Simulation summary

We ran r2SCAN on MgCd3O4 in P-43m, no. 215 (uniaxially strained by -1.5% along [110]) and found that its average volume per atom is 15 A^3/atom.